Simulation summary

## Zr₂Ru₃In (P4/mmm, No. 123), neutral carbon interstitial (Cᵢ), cell size N_atoms = 24
GGA-PBEsol results
electronic density of states near the Fermi level (within about 0.4 eV): 0.404 states/eV per atom

## Cu3AlTe4 (I-42m), neutral Cu vacancy (site 1 of 2), 32-atom cell
r²SCAN results
avg. 1NN radial relaxation around the defect (+ outward, − inward): -0.093 angstrom
displacement d_max of the most displaced host atom: 0.094 angstrom

## Zr3Ge (P1), neutral Zr-on-Ge antisite, 32-atom cell, Zr-rich
PET-OMAD-S (machine-learned potential) results
ΔEf: 0.84 eV

## VTi₃C₃N (R3m, No. 160), neutral carbon-on-nitrogen antisite (C_{N}), cell size N_atoms = 32
SOGGA results
electronic density of states near the Fermi level (within about 0.4 eV): 0.311 states/eV per atom

## In₆Al₇ (R-3m, No. 166)
GGA-PBEsol results
min. optical phonon freq. at Γ (imag. as negative): 27.93 1/cm

## Ti₂PtPd (Cmmm, No. 65), neutral vacancy on the titanium sublattice (V_{Ti}), 32-site supercell, all Δμ = 0 relative to the elemental phases
GGA-PBEsol results
ΔEf: 2.13 eV

## HfPd2Cu (I4/mmm), (100) surface, 3.9 Å film
SevenNet-0 (machine-learned potential) results
specific surface energy: 1.55 J m⁻²

## TiIrZn₂ (F-43m, No. 216)
r²SCAN results
electronic density of states near the Fermi level (within about 0.4 eV): 0.620 states/eV per atom

## V₂NiAu (P4/mmm, No. 123), neutral vanadium-on-gold antisite, 32-site supercell, all Δμ = 0 relative to the elemental phases
PET-OMat-S (machine-learned potential) results
ΔEf: 0.43 eV

## TlAlPo₂ (I4/mcm, No. 140)
HSE results
calculated Eg: 0.43 eV

## Ni3B (I-4), (100) surface, 8.3 Å film
SOGGA results
remark: doubtful: it includes the strain energy of another functional's geometry
specific surface energy: 2.80 J m⁻²

## ScPd₅Te (P4/mmm, No. 123)
r²SCAN results
electronic density of states near the Fermi level (within about 0.4 eV): 0.355 states/eV per atom

## BiAlO₃ (Pnma, No. 62), (100) face, t_film = 5.4 Å
r²SCAN results
calculated direct band gap: 3.401 eV

## NiSeO3 (Pnma), neutral Ni vacancy, 40-atom cell
r²SCAN results
remark: not the ground state
calculated maximum gap around the Fermi energy: 0.948 eV
calculated energy separation between the highest filled and lowest empty states: 0.209 eV

## Ge₂Si₅C (Amm2, No. 38)
r²SCAN results
electronic density of states near the Fermi level (within about 0.4 eV): 0.072 states/eV per atom

## TiTa₂NbC₄ (P4/mmm, No. 123), neutral titanium-on-tantalum antisite (Ti_{Ta}), 32-site supercell, all Δμ = 0 relative to the elemental phases
HSE results
remark: doubtful: it includes the strain energy of another functional's geometry
ΔEf: -0.58 eV

## MnPtGe (P-6m2, No. 187), (11-20) face, t_film = 6.4 Å
r²SCAN results
specific surface energy: 1.26 J m⁻²

## ordered HfPtS₁.₅Se₂.₅ (P3m1, No. 156), neutral oxygen interstitial (Oᵢ), 48-site supercell, all Δμ = 0 relative to the elemental phases
HSE06+D3(BJ) results
remark: doubtful: it includes the strain energy of another functional's geometry
ΔEf: -1.13 eV

## Ho₂PdZn (P4/mmm, No. 123)
SevenNet-l3i5 (machine-learned potential) results
min. optical phonon freq. at Γ (imag. as negative): 59.60 1/cm

## Hf₂Zr₂Co₂In₅ (P2/m, No. 10), neutral indium-on-hafnium antisite (In_{Hf}), 33-site supercell, all Δμ = 0 relative to the elemental phases
HSE results
remark: doubtful: it includes the strain energy of another functional's geometry
ΔEf: 1.45 eV

## TaRuCu (I4mm)
r²SCAN results
electronic density of states near the Fermi level (within about 0.4 eV): 0.545 states/eV per atom

## Ba₂PdAu₆Si (R-3m, No. 166)
BEEF-vdW results
electronic density of states near the Fermi level (within about 0.2 eV): 0.412 states/eV per atom

## Co4PdAl5 (P4/mmm), (101) surface, 11.0 Å film
BEEF-vdW results
calculated Eg: 0.00 eV

## UBC (Cmcm, No. 63), (100) face, t_film = 3.6 Å
GGA-PBEsol results
specific surface energy: 2.74 J m⁻²

## CoPS (Pmn2₁, No. 31)
PBEsol+DMFT results
largest lasting magnetic moment of any d shell in the paramagnetic regime: 0.042 μB
largest instantaneous d-shell magnetic moment: 1.306 μB

## ordered CaMg₁.₅Zn₀.₅ (P6₃/mmc, No. 194), (10-10) face, t_film = 10.6 Å
LDA results
remark: doubtful: it includes the strain energy of another functional's geometry
specific surface energy: 0.77 J m⁻²

## CuSn₂ (Fm-3m, No. 225)
r²SCAN results
average volume per atom: 22.1 Å³/atom

## PdAu₆Sn (P-6m2, No. 187), neutral vacancy on the gold sublattice (V_{Au}) (site 2 of 2), cell size N_atoms = 24
AM05 results
electronic density of states near the Fermi level (within about 0.4 eV): 0.336 states/eV per atom

## MnCo₂Ni₄ (Cm, No. 8)
GGA-PBEsol results
electronic density of states near the Fermi level (within about 0.4 eV): 1.383 states/eV per atom
spin polarization P close to the Fermi level: -36.73 %
largest single-site spin moment (m_max): 1.680 μB

## Mg₄La₅Ag (P4/mmm, No. 123), indium on the silver site (In_{Ag}), substitution level 1/4
r²SCAN results
substitution energy: -0.68 eV

## K₃H₂GeNO₃ (P-1, No. 2), neutral vacancy on the nitrogen sublattice (V_{N}), cell size N_atoms = 40
LDA results
remark: doubtful: the moment doesn't fit the electron count, so bands are partly filled on this k-mesh
total magnetization of the cell: 0.845 μB
largest single-site spin moment (m_max): 0.208 μB

## VMoNbS6, neutral S vacancy (next to 1 Nb and 2 V) in a sheet, 27-atom cell, from the pure elements
r²SCAN results
ΔEf: 1.42 eV